1. CHF3 adsorbed on fluorinated monoclinic ZrO2(-111), with 18.0 F per nm², coverage 0.75 per nm², intact: HSE06-D3//r2SCAN+rVV10 (remark: not checked against measurements; the surface is metastable, as it has a lower form) energy of adsorption, negative when adsorption is favorable -0.29 eV
2. MoOF on O-precovered Mo(110) (6.2 O/nm²), 1.12 nm² of surface per periodic cell: r2SCAN+rVV10//rev-vdW-DF2 (remark: the same calculation in rev-vdW-DF2 missed its lab check on clean surfaces; the layer rearranges into a higher form than its reference, and a lower one may exist) Ead (negative = bound) -4.71 eV, adsorption energy relative to that on the clean surface (positive = destabilized) 0.86 eV
3. HfCl4 adsorbed on α-cristobalite SiO2(101) with 4.9 Cl per nm², coverage 0.61 per nm², intact: ωB97M-V//r2SCAN+rVV10 (remark: not checked against measurements) energy of adsorption, negative when adsorption is favorable -0.45 eV
4. atomic N adsorbed on Ge(100)-(2×1), with one H on each dimer atom, coverage 0.78 per nm²: ωB97M-V//r2SCAN+rVV10 (remark: not checked against measurements; at best metastable, as a reacted form is lower in r2SCAN+rVV10; a bond of the surface opens) energy of adsorption, negative when adsorption is favorable -3.02 eV, adsorption energy relative to ½ N2 1.99 eV
5. CO on N-precovered Ru(0001) (3.9 N/nm²), 1.02 nm² of surface per periodic cell: r2SCAN+rVV10//rev-vdW-DF2 (remark: the same calculation in rev-vdW-DF2 missed its lab check on clean surfaces; the search may have missed a lower arrangement of the layer) Ead (negative = bound) -2.05 eV, adsorption energy relative to that on the clean surface (positive = destabilized) 0.17 eV
6. AlMe3 adsorbed on fluorinated bixbyite Y2O3(111), with 3.1 bridging F per nm², adsorbed without dissociation, 0.52/nm²: RPBE-D3//r2SCAN+rVV10 (remark: not checked against measurements; counts from the monomer, though the vapour can be largely dimers) energy of adsorption, negative when adsorption is favorable -2.03 eV
7. HfCl4 adsorbate on the clean (110) face of rutile-structured TiO2, adsorbed without dissociation, 0.87/nm²: rev-vdW-DF2//r2SCAN+rVV10 (remark: not checked against measurements; depends on the slab's thickness; at best metastable, as a reacted form is lower in r2SCAN+rVV10) energy of adsorption, negative when adsorption is favorable -1.80 eV
8. CH3F on hydroxylated monoclinic HfO2(-111) with 2.3 terminal and 2.3 bridging OH per nm², adsorbed without dissociation, 0.76/nm²: HSE06-D3//r2SCAN+rVV10 (remark: not checked against measurements) energy of adsorption, negative when adsorption is favorable -0.70 eV